Computed values

According to r²SCAN on HSE06 geometries, S on N's site next to Ti on Al's site in wurtzite AlN (P63mc) (charge +1, spin 1/2, about Cs symmetry, nucleus: Al with 4 N at 1.86 to 1.94 Å, 2.76 Å from the atom with the most spin, mean of 2 alike) (remark: the sign means little, as η is near 1) has a ²⁷Al CQ of -4.55 MHz.